| formula | method | remark | step-down diffusion barrier via the hopping mechanism, relative to the upper-edge site [eV] | step-down diffusion barrier via atomic exchange, relative to the upper-edge site [eV] |
|---|---|---|---|---|
| a single Fe adatom at an A step (with a square microfacet) of Zn(0001) | PBEsol | the same calculation in r2SCAN+rVV10 missed its lab check on barriers; the adatom is metastable, as it's lower once it enters or rearranges the surface; it may sink or react before it hops; probably depends on the cell's size | 0.331 | 0.000 |